Calculated properties

Task: estimate the transition-state theory on ωB97M-V//r²SCAN+rVV10 result for the etch step (*Ge)2(*GeH)Ge(SH) + HF(g) + H2O(g) → (*Ge)2GeF(SH) + *GeH2 + H2O(g) (HF breaking the Ge-Ge dimer bond, with H2O as the proton's relay) on (2×1)-reconstructed Ge(100) with SH/H-capped dimers (one of each per dimer), every SH on the same side of the row (site Ge, bonds at the start: S 2.26 Å, Ge 2.45 Å, Ge 2.46 Å, Ge 2.50 Å, 1.28 nm² cell) (remark: r2SCAN+rVV10 missed its lab check on barriers).
Answer: log10 of the rate coefficient in s⁻¹ for crossing the activation barrier from the adsorbed state, 25 °C -16.9, log10 of the rate coefficient in s⁻¹ for crossing the activation barrier from the adsorbed state, 250 °C -4.7 and log10 of the rate coefficient in s⁻¹ for crossing the activation barrier from the adsorbed state, 600 °C 1.7

Task: estimate the DFT-LDA result for cation-anion co-doped m-ZrO2 (P21/c), La on 6.25% of cation sites, Cl on 3.12% of anion sites (zero external stress, random alloy modelled by one Zr30La2O62Cl2 SQS) (remark: not checked against measurements).
Answer: energy above the polar orthorhombic phase (Pca2_1) -36.7 meV per formula unit

Q: What does DLPNO-CCSD(T)/CBS//B3LYP-D4 plus ωB97M-V/SMD solvation give for the cleavage of the Si–N bond of the silicon nitride cluster model Si(NH2)2F-NHSiH3 by HCl in aqueous solution (extra explicit H2O: 3, etchant: 1 mol/L, preassociated, mechanism: associative) (remark: this method missed its lab check; probably overstates the barrier, as another protonated group would leave first; another of the molecules may react from a side branch more easily; ωB97M-V's Si-N barriers are far below those from measured etch rates)?
A: The Gibbs free energy barrier at 25 °C (largest rise from the reactants or any preceding minimum) is 77.5 kJ mol⁻¹ and the log₁₀(k_TST/s⁻¹) per bond (25 °C, [preassociated etchant] = 1 M) is -0.8.

Q: What does DD-PBE0 on HSE06 geometries give for a Sc_Ga-F_i pair in hexagonal GaN (charge 0, spin 1/2, about Cs symmetry, nucleus: Ga with 4 N at 1.95 Å, 1.95 Å from the atom with the most spin, mean of 2 alike) (remark: this charge is never the stable one)?
A: The ⁶⁹Ga nuclear quadrupole coupling eQV_zz/h is 17.1 MHz and the N↑ − N↓ in the atom's Voronoi cell is -0.006 electrons.

Task: estimate the optB86b-vdW on r²SCAN geometries result for K diffusing by the vacancy mechanism in TiSi2 (Fddd, no. 70) (Si-site substitutional–vacancy pair, vacancy also on the Si site, a shortest and c longest axis) (remark: not checked against measurements).
Answer: E_b(solute–vacancy), with E_b > 0 for attraction 1.62 eV

Q: What does ωB97X-D3(BJ) give for the transition state of the gas-phase protolysis RuOF4 + HN(CH3)2 → RuO(N(CH3)2)F3 + HF (singlet path)?
A: The interatomic distance R(H-F) of the incipient bond is 1.11 Å and the Mayer's bond order for the nascent hydrogen-fluorine bond is 0.58.

Task: estimate the r²SCAN+rVV10 result for pyridine adsorbate on pristine TaC(100) (coverage 0.78 × 10¹⁴ cm⁻², molecular state).
Answer: shortest N_ads–Ta_surf bond distance 2.33 Å and largest change in C–N bond distance upon adsorption 0.013 Å

Q: What does r²SCAN+rVV10 give for a shorted capacitor of polar (Pca21) Hf0.5Zr0.5O2 (001) between Mo(110) electrodes (8 cation planes thick, ordered alloy, bcc Mo strained to fit the film, abrupt single-domain model, polarization counted from cubic fluorite, with 1 O added for each outermost cation at its top interface) (remark: not checked against measurements)?
A: The change in mean electron barrier of both interfaces on polarization reversal (P_up − P_down) is -0.13 eV.

Q: What does RPBE give for the Cu monomer on Al(111) with a quarter of the first-layer atoms replaced by Pd (remark: not checked against measurements; a lower route may have been missed; a lower site may have been missed; the adatom is metastable, as it's lower once it enters or rearranges the surface; the adatom is partly embedded, or the surface buckles under it; probably depends on the cell's size; the added element's arrangement is assumed)?
A: The ΔE_hop, easy direction is 0.415 eV and the exchange diffusion barrier with a surface atom is 0.213 eV.

Q: What does ωB97M-V/SMD//B3LYP-D4 give for the third transition state in the aqueous cleavage of the Si-N bond of SiF3-NHSiF3 (a cluster model of silicon nitride) by HF2⁻ (3 further explicit waters, etchant at 1 mol/L, associative path; at this point: Si-F forms and 2 H transfers)?
A: The Wiberg bond index (WBI) for the Si-N bond to the departing group is 0.68, the intrinsic atomic orbital (IAO) charge on the Si center is 1.98 e, the q_IAO(leaving N) is -1.21 e and the Wiberg index of the developing Si···F bond is 0.11.

Task: estimate the r²SCAN+rVV10 result for the reaction Si-C + HBr → Si-Br + H-C of one molecule with one Si-C bond in amorphous silicon oxycarbide with 9% C and no H (modelled as Si42C10O64) (at one 1.97 Å bond picked for a low transition state, with the attacked Si bonded to 2 O and 2 C, and the leaving C to 4 Si at angles of 84°, 104° and 129° to the bond) (remark: not checked against measurements; the glass is a bond-switching model).
Answer: E(pre-reaction complex) − E(empty glass) − E(free molecule) -0.27 eV

Task: estimate the rev-vdW-DF2 result for the reaction Al(CH3CH(CH2)CH3)(Me-amd)* → Al(CH3CH(CH2)CH3)* + Me-amd* on Al-terminated NiAl(100) (Me-amd: N,N'-dimethylacetamidinate) (remark: this method missed its lab check; DFT didn't follow the whole path).
Answer: activation barrier relative to the adsorbed reactant 0.80 eV

Task: estimate the PBEsol on HSE06 geometries result for a Si dangling bond (backed by two Ge and one O) with added CH3 (charge 0; 1.1 Å into the amorphous SiO2 from the Si0.75Ge0.25/SiO2 interface at the channel's lower face; nearest its centre are C at 0.1 Å, H at 1.1 Å and H at 1.2 Å) in a stack of HfO2/SiO2/strained-Si0.75Ge0.25(001) stack (Si in-plane lattice parameter) (remark: atoms' shifts narrowly missed their lab check; one small model of the interface; the alloy is an ordered stand-in).
Answer: Si 2p ΔBE due to the defect (initial state, single atom, r = 4.7 Å from the defect centre) 0.03 eV and Si 2p ΔBE due to the defect (initial state, single atom, r = 5.3 Å from the defect centre) 0.01 eV

Task: estimate the HSE result for an O_i-O_i pair in InGaZnO4 (P2/m, no. 10) (cation-ordered cell, M = 1 μB at charge -1, M = 0 μB at charge -2) (remark: one charge is never the lowest (negative U); the pair isn't bound at some charges; such energies were too low in their lab check).
Answer: vertical electron photoionization energy of the defect in charge state -2 2.07 eV and vertical emission energy for radiative capture of a hole by the defect in charge state -2 0.95 eV

Task: estimate the r²SCAN+rVV10//rev-vdW-DF2 result for the reaction Ru(CH2CHCH2)2(cod)* → Ru(cyclo[CCH2CH2CHCHCH2CH2CH])(CH2CHCH2)2* + H* on Ru(0001) precovered with 10.1 H per nm² (1.59 nm² cell, cod: 1,5-cyclooctadiene) (remark: the same calculation in rev-vdW-DF2 missed its lab check on clean surfaces' barriers; the search may have missed a lower arrangement of the layer; any barrier to entering the layer is left out).
Answer: apparent activation barrier, referenced to the gas-phase reactant -0.46 eV

Task: estimate the r²SCAN result for the N_C defect in cubic diamond (C) (total magnetization (μB): 0 for q = +1, 1 for q = 0) (remark: such values missed their lab check).
Answer: structural relaxation energy of the q = +1 state from the atomic positions of the q = 0 state 1.22 eV, Huang–Rhys factor S for relaxation in charge state +1 from the geometry of charge state 0 13, effective vibrational quantum ħΩ at charge +1 along the generalized coordinate Q between charge states +1 and 0 96 meV, structural relaxation energy of the q = 0 state from the atomic positions of the q = +1 state 1.11 eV, Huang–Rhys factor S for relaxation in charge state 0 from the geometry of charge state +1 13 and effective vibrational quantum ħΩ at charge 0 along the generalized coordinate Q between charge states +1 and 0 87 meV

Task: estimate the r²SCAN result for zinc blende GaN co-doped with 4.17% Be and 4.17% Ti on the cation sites (zero external stress, random alloy modelled by one Ga44Be2Ti2N48 SQS) (remark: not checked against measurements).
Answer: relative energy (wurtzite phase = 0) 22.0 meV per formula unit

Q: What does rev-vdW-DF2 give for Zr(CH3CH(CH2)CH3)F3 adsorbed on Al-terminated D023-ZrAl3(110)?
A: The smallest bond length between Zr of the adsorbate and Al of the surface is 2.91 Å, the shortest Zr-Zr bond length at the adsorbate/surface interface is 2.92 Å, the smallest bond length between C of the adsorbate and Al of the surface is 2.28 Å, the smallest bond length between F of the adsorbate and Al of the surface is 1.89 Å, the length of the Zr–C bond in the adsorbed state is 2.36 Å and the maximum C–C bond distance in the adsorbate is 1.54 Å.

Q: What does HISS give for a near-interface oxygen vacancy at Al2O3/4H-SiC(0001) (0.5 Å into the amorphous Al2O3 from interface 2, the C face, (000-1), of 4H-SiC against Al2O3, total charge +1, reaction: H in the O vacancy → the vacancy + H on a nearby anion) (remark: one path at one site in one model; the reactants have a lower arrangement; not checked against measurements)?
A: The E_a (forward) is 2.67 eV.

Task: estimate the r²SCAN on HSE06 geometries result for a B_Mg-Sc_Mg pair in periclase (MgO) (net charge +1, electron spin 1/2, roughly Cs local symmetry).
Answer: spin population summed over all B atoms 0.66 electrons, spin population summed over all Mg atoms 0.05 electrons, spin population summed over all O atoms 0.29 electrons and spin population summed over all Sc atoms 0.00 electrons

Q: What does ωB97M-V/SMD//B3LYP-D4 give for the second intermediate in the aqueous cleavage of the Hf-O bond of Hf(OH)F2-OHf(OH)3 (a cluster model of HfO2) by HF2⁻ (3 further explicit waters, etchant at 1 mol/L, a path on which the metal first binds the new group; at this point: with the bond whole and a new group other than water on the metal)?
A: The Wiberg bond index (WBI) for the Hf-O bond to the departing group is 0.45, the intrinsic atomic orbital (IAO) charge on the Hf center is 1.84 e and the q_IAO(leaving O) is -0.83 e.

Q: What does HSE give for a Ge_Si-P_Si pair in beta-Si3N4 (net magnetization 0 μB (q = -1), 1 μB (q = -2), metastable geometry for q = -2) (remark: it has rearranged away from the named sites; one charge is never the lowest (negative U); such barriers missed their lab check, and real ones can be far lower)?
A: The classical thermal barrier for electron capture from the 1D configuration-coordinate model, starting charge state -1 is 0.19 eV.

Q: What does LDA + Kubo-Greenwood on PBEsol geometries give for Mg randomly substituted for Ta in Ta (Im-3m, no. 229) (N_defects/N_sites = 3.0/100, static ions, directional average)?
A: The residual (zero-temperature) resistivity is 16.1 micro-ohm cm and the residual resistivity per unit defect concentration is 5.4 μΩ cm per % of sites.

Task: estimate the r²SCAN+rVV10 result for a shorted Hf0.5Zr0.5O2-based FeCAP (Pca21 phase, (001) orientation) with CoSi2(001) electrodes terminated by silicon (8 cation planes thick, ordered alloy, fluorite-type CoSi2 strained to fit the film, abrupt single-domain model, polarization counted from cubic fluorite, with 1/2 O removed and 1/2 N added for each outermost cation at its top interface, polarized away from the top interface) (remark: not checked against measurements; the electrode is strained by up to 5.1%).
Answer: out-of-plane electric field in the film (negative when opposite to the polarization) 0.0 MV/cm

Q: What does r²SCAN give for interstitial O near the interface of HfO2/SiO2 on Si(001) (d = 0.8 Å into Si from interface 1, upper SiO2/Si(001) face, 2-fold Si coordination for q = 0, 2-fold for q = -2) (remark: one site in one model; the defect moves or rebonds away from this site; not converged with the cell's size; its depth differs with its charge; the same calculation in HSE06 missed its lab check)?
A: The thermodynamic transition level ε(0/-2) relative to the Si valence band maximum is 0.70 eV.

Q: What does rev-vdW-DF2 give for an ordered monolayer of C6H6O (R-OH → RO* + H*, R = phenyl, H* on a surface anion) on bare tetragonal SrTiO3(001), SrO-ended (3.3 molecules/nm², 1 per cell) (remark: this kind of calculation missed its lab check)?
A: The monolayer thickness (top atom of the uncoated surface to top atom of the molecules, excluding H) is 4.5 Å.

Q: What does HSE06 on r²SCAN geometries give for an O atom (bonded to 1 In, 1 Ga and 1 Zn; 2.89 Å from the defect) (the higher in coupling of 2 such) at an O vacancy (charge 0; the missing O was bonded to 4 Zn; nearest metals Zn at 1.6 Å, Zn at 1.6 Å, Zn at 1.7 Å, Zn at 2.1 Å and Ga at 3.5 Å) in amorphous In-Ga-Zn oxide (In:Ga:Zn = 5:1:6) (remark: such values missed their lab check; a learned potential made the glass)?
A: The ¹⁷O quadrupolar coupling constant C_Q is 5.30 MHz.

Task: estimate the binary-encounter-Bethe (BEB) theory on G0W0 levels//ωB97X-D3(BJ) result for gaseous SiMe(OMe)2 (name: dimethoxo(methyl)silicon) (remark: not checked against measurements).
Answer: total electron-impact ionization cross section at 8 eV 0.0351 Å², total electron-impact ionization cross section at 10 eV 0.300 Å², total electron-impact ionization cross section at 12 eV 0.692 Å², total electron-impact ionization cross section at 15 eV 2.08 Å², total electron-impact ionization cross section at 20 eV 5.46 Å² and total electron-impact ionization cross section at 30 eV 10.6 Å²

Q: What does r²SCAN on HSE06 geometries give for a B_Si-F_C pair in 4H-SiC (4H polytype, charge +1, spin 1/2, on the hexagonal site of Si and the quasi-cubic site of C, about C1 symmetry, nucleus: B with 3 C at 1.63 to 1.64 Å, part of the defect, 3.68 Å from the atom with the most spin) (remark: this charge is never the stable one)?
A: The e²qQ/h for ¹¹B is 4.01 MHz and the N↑ − N↓ in the atom's Voronoi cell is 0.050 electrons.

Task: estimate the RPBE result for diffusion of the interstitial N along the coincidence interface of RuAl(110) with Ti(0001) (matched at 10:18 surface cells, rotated by 5.3°, Ti strained by -2.2% and -4.2%) (remark: the same calculation in r2SCAN missed its lab check; an idealized interface; the defect probably lies lower away from the interface).
Answer: segregation energy relative to the same defect in bulk RuAl (negative = favourable) -2.32 eV

Task: estimate the r²SCAN+rVV10 result for the band of the Sn-O stretch of O bonded to Mo and two Sn (3 modes per cell) at the reacting site after the step MoO2Cl2 → MoO2Cl* + Cl* on clean (110) facet of rutile SnO2 (1.3 nm² surface cell) (remark: the product may have lower forms; less sure, as it couples to atoms that were held).
Answer: assigned motion's contribution to the vibrational band 40 %

Task: estimate the BEEF-vdW on rescaled rev-vdW-DF2 geometries result for the boron atom adsorbed on the Si/Ti termination of Ti5Si3(0001) (most favorable site, 2.1 B atoms nm⁻²) (remark: the same calculation in rev-vdW-DF2 missed its lab check on pure metals).
Answer: binding energy of B to the surface with respect to gaseous BH3 minus 3/2 H2 (negative when exothermic) -0.19 eV